Calculated properties

[LDA] 2H-MoTe₂, sheet, 3 layers: cleavage energy = 0.25 J/m2